hybrid DFT (HSE06) predicts that germanium at the aluminum position (GeAl) in alpha-alumina (spin state with total moment 1 μB for defect charge 0 and 0 μB for defect charge -1) (remark: one charge is never the lowest (negative U); such values missed their lab check) has an emission width at 0 K (electron capture at charge 0) of 0.79 eV and an emission width at 0 K (hole capture at charge -1) of 0.73 eV.